r2SCAN+rVV10//rev-vdW-DF2 gives the reaction SiH2Cl2* → SiHCl2* + H* on Si-terminated IrSi(011) (axes b < a < c) precovered with 2.5 CH2CHCH2 per nm² (1.57 nm² cell) (remark: the same calculation in rev-vdW-DF2 missed its lab check on clean surfaces' barriers) an ETS − EIS, with the adsorbed reactant as initial state of 0.73 eV, a reverse activation barrier from the separately adsorbed products of 2.54 eV, a transition-state energy relative to the gas-phase reactant of 0.34 eV and a transition-state destabilisation relative to the clean surface, both energies referenced to the gas (positive = less stable) of 0.85 eV.
optB88-vdW//rev-vdW-DF2 gives Mo(N(CH₃)₂)4/Mo(321) with 5.4 nm⁻² of preadsorbed Al (slab area 1.67 × 10⁻¹⁴ cm² per cell) (remark: the same calculation in rev-vdW-DF2 missed its lab check on clean surfaces) an adsorption energy, with more negative values meaning stronger binding of -2.75 eV.
PBE0-D3(BJ) on r2SCAN+rVV10 geometries gives one Cl2 molecule in a-SiO₂ (1 OH per 6 Si, Si₃₆O₇₅H₆ supercell) (guest in the most stable position of one cell, its centre 3.11 Å from the nearest atom of the empty glass, nearest guest–host pair Cl–O at 2.66 Å) (remark: not checked against measurements; the glass is a bond-switching model) an E_sol (vs. free gas, < 0 if bound) of -0.49 eV.
TASK on r2SCAN geometries predicts that InSb (space group F-43m) doped with 4.5×10²⁰ cm⁻³ Mg occupying 3.12% of the In sublattice (neutral dopants in a periodic supercell, lattice constants fixed at the undoped r2SCAN+rVV10 values, without SOC) (remark: not checked against measurements) has a zone-folding-corrected Fermi velocity ratio vF(doped)/vF(undoped band) of 0.97, a Fermi-surface spectral weight of the unfolded band of 99 %, a relative Mg weight in the band's Fermi-surface states of 0.2 % and a wavefunction weight of the undoped band on the replaced atom at kF of 0.6 %.
HSE06 gives Cu on Zr's site in monoclinic ZrO2 in P21/c (net spin 2 μB at charge +1 and 1 μB at charge 0) (remark: the same atoms are lower as another defect) a mass-weighted lattice relaxation ΔQ between the +1 and 0 charge states of 2.70 amu^½ Å and a maximum atomic displacement between charge states +1 and 0 of 0.19 angstrom.
r2SCAN with HSE06 band edges gives In on Zn's site in zinc-blende ZnS in F-43m (with the pure elements as reservoirs) (remark: not checked against measurements) a ΔHf (EF = E_VBM + Eg/2) of 0.76 eV and an equilibrium charge state for a mid-gap Fermi level of 1 e.
r2SCAN+rVV10//rev-vdW-DF2 gives the reaction SiH3CH3* → SiH2CH3* + H* on Si-terminated CoSi2(111) precovered with 9.9 Cl per nm² (1.12 nm² cell) (remark: the same calculation in rev-vdW-DF2 missed its lab check on clean surfaces' barriers; the layer has a lower arrangement that the search missed; the surface itself rearranges; the layer rearranges into a higher form than its reference, and a lower one may exist; may include a further rebuilding of the surface; it binds differently on the clean surface) a transition-state destabilisation relative to the clean surface, both energies referenced to the gas (positive = less stable) of 2.13 eV.
HSE06-D3(BJ) predicts that the band of the rock of CH3 bonded to Si (the highest in wavenumber of 3 such; 3 modes per cell) at the reacting site after the step N-H* + SiMe3(NMe2) → N-SiMe3* + HNMe2 on (10-10)-oriented β-Si₃N₄ with 4.5 NH₂ and 4.5 NH surface species per nm² (computational cell 1.3 nm² in area) (remark: such values missed their lab check in r2SCAN+rVV10; the product may have lower forms) has a harmonic vibrational frequency (intensity-weighted average) of 861 cm^-1.
HSE06 predicts that antimony at the lanthanum position in A-type lanthanum oxide (charge +1, spin 1/2, about C3v symmetry, nucleus: La with 7 O at 2.40 to 2.75 Å, 5.65 Å from the atom with the most spin, mean of 3 alike) (remark: this charge is never the stable one) has a spin-up minus spin-down electron count in the atom's Voronoi cell of 0.001 electrons.
r2SCAN gives an O atom (bonded to 2 In and 2 Zn at 2.06 to 2.15 Å) in amorphous In-Zn oxide (In:Zn = 2:1) (defect-free, quenched sample 4) (remark: such values missed their lab check; a learned potential made the glass) a ¹⁷O quadrupolar coupling constant C_Q of -1.48 MHz and an electric field gradient asymmetry parameter of 0.49.
DLPNO-CCSD(T)/CBS//B3LYP-D4 plus ωB97M-V/SMD solvation gives the aqueous cleavage of the Ge-O bond of Ge(OH)3-OSiH3 (a cluster model of SiGe's oxide) by water (1 further explicit water, in pure water, associative path) (remark: this method missed its lab check; the change with temperature is unreliable) a log10 of the per-bond transition state theory rate in s⁻¹ at 80 °C in pure H2O of -3.1 and a log10 of the per-bond transition state theory rate in s⁻¹ at 160 °C in pure H2O of -1.8.
LAK on r2SCAN geometries gives an H atom (neighbours Zn at 1.77 Å (which has 2 O), Zn at 1.95 Å (4 O), Zn at 2.05 Å (2 O); nearest O at 2.55 and 2.73 Å) at an O vacancy with one H 2.6 Å away (charge -1; as H on metal; the missing O was bonded to 1 Ga and 2 Zn; the metals nearest to the vacant site are Zn at 1.4 Å, Zn at 1.5 Å, Zn at 1.8 Å, Ga at 2.5 Å and Zn at 2.9 Å) in amorphous gallium-zinc oxide (1:5 Ga:Zn) (remark: such values missed their lab check, which had only other elements; a learned potential made the glass; it may ionize in a larger cell; metals trap two of the electrons, and in HSE06 such forms are almost never as stable as charge +1) a ²H quadrupolar coupling constant (C_Q) of 0.031 MHz and an electric field gradient asymmetry parameter of 0.60.
rev-vdW-DF2 predicts that the band of the bend of SiH bonded to three Si (the higher in wavenumber of 2 such; one mode per cell) at the reacting site after the step BH3(g) → BH2* + H* (at neighbouring atoms of two dimers in one row (bare Si and bare Si)) on (001) face of silicon (2×1 structure, rest of the surface covered with H) (computational cell 2.4 nm² in area) (remark: not checked against measurements; the product may have lower forms) has a surface-normal component of the infrared intensity per cell of 0.1 km/mol.
HSE06 (partly with r2SCAN force constants) + T-matrix and Boltzmann transport gives tungsten at the germanium position in tetragonal germanium dioxide (q = +2, defect density 1×10²⁰ cm⁻³, without phonon-carrier scattering) (remark: the same calculation in r2SCAN missed its lab check on dopants that give free carriers; the defect's scattering is probably a little low) an average phonon-defect relaxation rate 1/τ at 1.5 THz, force-constant change only of 0.69 ns⁻¹, an average phonon-defect relaxation rate 1/τ at 2 THz, force-constant change only of 62 ns⁻¹, an average phonon-defect relaxation rate 1/τ at 3 THz, force-constant change only of 12 ns⁻¹, an average phonon-defect relaxation rate 1/τ at 4 THz, force-constant change only of 54 ns⁻¹, an average phonon-defect relaxation rate 1/τ at 6 THz, force-constant change only of 75 ns⁻¹ and an average phonon-defect relaxation rate 1/τ at 8 THz, force-constant change only of 74 ns⁻¹.
r2SCAN molecular dynamics gives one impact of a neutral 25 eV F atom on rearranged form of amorphous SiO2 with F (incident along the normal, on a line that passes 0.56 Å from F 1.4 Å below the top and 0.92 Å from Si 2.3 Å below the top, slab at 0 K, depths below the host's highest atom, negative above it) (remark: one trajectory, not a mean; a learned potential made the glass) a projectile's kinetic energy 0.6 fs into the simulation of 25.02 eV, a projectile's kinetic energy 4.5 fs into the simulation of 25.05 eV, a projectile's kinetic energy 8.5 fs into the simulation of 23.96 eV, a projectile's kinetic energy 13.8 fs into the simulation of 9.11 eV, a projectile's kinetic energy 21.3 fs into the simulation of 6.22 eV and a projectile's kinetic energy 29.9 fs into the simulation of 3.91 eV.
r2SCAN gives a Ga atom (bonded to 4 O; 3.39 Å from the defect) at interstitial H (charge +1; as a hydroxyl; nearest metals Ga at 2.4 Å, Ga at 2.7 Å, Ga at 3.1 Å, Ga at 3.3 Å and Ga at 3.3 Å) in Ga₂O₃ (amorphous) (remark: such values missed their lab check; a learned potential made the glass) a ⁷¹Ga C_Q of 17.9 MHz and an electric field gradient asymmetry parameter of 0.58.
r2SCAN+rVV10 predicts that TaCl₅ on the chlorinated (-111) surface of monoclinic HfO₂, carrying 2.3 terminal and 6.9 bridging Cl per nm² (molecular adsorption, coverage 0.76 nm⁻²) (remark: not checked against measurements) has an Ead (negative values indicate attraction to the surface) of -0.68 eV.
r2SCAN+rVV10 gives the band of the antisymmetric C-H stretch of CH2 bonded to two C (2 modes per cell) at the reacting site after the step Ru(EtCp)2 → C14H17Ru* + H* (Ru(EtCp)2 dissociates at a C-H bond of an ethyl's CH3) on bare iridium (111) substrate (computational cell 1.0 nm² in area) (remark: not checked against measurements; the product may have lower forms) a surface-normal component of the infrared intensity per cell of 3.4 km/mol.
ωB97X-D3(BJ) predicts that the first-order saddle point on the gas-phase protolysis pathway from WOF₄ + CH₃CH₂OH to WO(CH₃CH₂O)F₃ + HF (singlet-state reaction) has an imaginary frequency ν‡ (absolute value) of 714 cm^-1 and a Hirshfeld partial charge summed over the first reactant's atoms of -0.16 e.
LAK with a full core hole on r2SCAN geometries gives an O atom (neighbours Zn at 1.93 Å (which has 4 O), Zn at 1.97 Å (4 O), In at 2.11 Å (6 O), Zn at 2.11 Å (4 O)) in amorphous indium-zinc oxide (1:1 In:Zn) (defect-free, melt-quenched sample 5, broadened by 1 eV, energy scale aligned to the experimental peak of ZnO) (remark: such values missed their lab check; a learned potential made the glass) an oxygen K-edge XAS onset (0.25 Mb cross-section threshold) of 532.10 eV, an O K-edge XAS intensity-weighted average energy (IWAE, 528–548 eV) of 538.35 eV and an O K-edge XAS peak position (only peak) of 535.4 eV.
LAK ΔSCF on r2SCAN geometries gives a hydroxyl's O at an O vacancy holding two H (charge +2) in amorphous In-Ga-Zn oxide (In:Ga:Zn = 1:4:1) (remark: a learned potential made the glass; some sites aren't minima in HSE06; some sites include a lasting rearrangement of the glass) a site-to-site variation (1σ) in the O 1s core-level shift across 9 sites of 0.36 eV.
CCSD(T)//ωB97X-D3(BJ) predicts that gaseous Rh(EtCp) (name: (ethylcyclopentadienyl)rhodium) (remark: not checked against measurements) has a vertical ionization energy of 6.37 eV, an IE_ad of 6.17 eV, a VEA of 0.74 eV, an adiabatic electron affinity of 0.77 eV and a vertical detachment energy of the anion of 0.83 eV.
r2SCAN-D4/SMD//B3LYP-D4 with no outer waters gives the aqueous conversion of [WO2(C6H5O)(OH)2]⁻ (trigonal bipyramidal, singlet, ligand bound by 1 phenolic O) to [WO2(C6H5O)(OH)2(H2O)]⁻ (octahedral, singlet, ligand bound by 1 phenolic O) (balanced by liquid water; ligand, in any protonation state: phenolate) (remark: not checked against measurements) a standard Gibbs energy change at 25 °C of 10.3 kJ/mol.
PBEsol ΔSCF on r2SCAN+rVV10 geometries gives a surface Ni atom (bonded to 4 Si, and to F of the adsorbate; 0.1 Å above the adsorbate-free surface's top heavy atom) beside intact adsorbed SF4 on clean NiSi(010) surface (indexed in Pnma with b as the shortest axis) (adsorption density 0.89 nm⁻²) (remark: its lab check passed, but had no case like this; the thin slab distorts; the surface is metastable, as it has a lower form; at best metastable, as a reacted form is lower) a Ni 2p3/2 binding energy shift relative to the substrate peak of -0.91 eV.
PBE0-D3(BJ)/SMD//B3LYP-D4 with no outer waters gives the half-cell reaction [WOF₂(OH)₂]⁻(aq) + H₂O + H⁺(aq) + e⁻ ⇌ [WF₂(OH)₃(H₂O)]⁻(aq) in water (remark: the same calculation in ωB97M-V/SMD missed its lab check; the method's mean absolute error on like measurements is 0.38 V) a standard electrode potential vs SHE of -1.19 V.
r2SCAN with half a core hole predicts that an O atom (neighbours Ga at 1.81 Å (which has 4 O), Zn at 1.91 Å (4 O), Zn at 1.93 Å (4 O); 3.76 Å from the defect) at an O vacancy (charge 0; the missing O was bonded to 2 Ga and 1 Zn; nearest metals Ga at 1.6 Å, Ga at 1.6 Å, Zn at 2.9 Å, Zn at 3.4 Å and Zn at 3.4 Å) in amorphous Ga-Zn oxide (Ga:Zn = 1:2) (remark: such values missed their lab check; a learned potential made the glass; includes a lasting rearrangement of the glass) has an O K-edge XAS onset shift vs. the same atom in the defect-free structure of -0.17 eV and an O K-edge XAS centroid shift vs. the same atom in the defect-free structure of 0.55 eV.
RPBE ΔSCF on r2SCAN+rVV10 geometries gives a Cl atom (bonded to Ti of the surface) of the adsorbed product of the step ZrCl4 → ZrCl3* + Cl* on pristine TiN(100) (adsorption density 0.86 nm⁻²) (remark: not checked against measurements; the product may have lower forms) a ΔBE(Cl 2p3/2) vs. Cl bonded to Zr in ZrCl₄(g) (adsorbate-free surface work function Φ added) of -5.22 eV.
r2SCAN predicts that the 12 O atoms (those within 4 Å of the defect) at an O vacancy holding one H (charge +1; as H on metal; the missing O was bonded to 2 In and 2 Ga; nearest metals Ga at 1.9 Å, In at 2.3 Å, Ga at 2.5 Å, In at 2.8 Å and Ga at 3.6 Å) in amorphous In-Ga-Zn oxide (In:Ga:Zn = 2:3:1) (remark: not checked against measurements; a learned potential made the glass; without the cell's charged background, about 0.2 eV higher per unit of positive charge) has a mean O 1s binding energy shift in the initial-state approximation, relative to the same atoms without the defect of 0.15 eV.
HSE06 gives an O vacancy with 2 N in place of 2 O beside it near the interface of amorphous SiO2 on β-Ga2O3(-201) (1.0 Å into the β-Ga2O3 from interface 1) (remark: one site in one model; this method missed its lab check) an isotropic part of the 69Ga hyperfine tensor at the atom with the largest spin, charge state -1 of 716.7 MHz.
optB88-vdW//rev-vdW-DF2 predicts that the reaction Al(C2H5)* → Al* + C2H5* on Al/Ru-terminated RuAl(110) (remark: the same calculation in rev-vdW-DF2 missed its lab check) has an ETS − EIS, with the adsorbed reactant as initial state of 0.90 eV.
PBEsol gives substitutional Mg on Al sites at the RuAl(110)/O-terminated α-quartz SiO₂(0001) coincidence interface (interfacial solute density of one atom per 1.26 nm², 10:6 surface cells in coincidence at 0°, SiO₂ side strained by 1.1% and -1%) (remark: the same calculation in r2SCAN missed its lab check; an idealized interface, with no sites tried inside the SiO2; the partner has distorted; the interface was relaxed in a higher electronic state; the conductor would break within itself first; the fracture surfaces are metastable; the bare oxygen-rich face may have a lower form) a change in Griffith work of interfacial separation per solute atom (Rice-Wang, negative if embrittling), solute on the RuAl fracture surface of 0.04 eV.
r2SCAN gives antimony hopping between interstitial positions in zirconium nitride in Fm-3m (remark: not checked against measurements) a migration barrier in all three dimensions of 3.26 eV, a formation energy of the highest transition state for Sb migration, referenced to bulk Sb of 15.16 eV, an energy of the true interstitial relative to the lowest-energy configuration, in which it occupies a host site of 3.08 eV and a direct interstitial hopping barrier (no intermediate substitutional configuration) of 0.22 eV.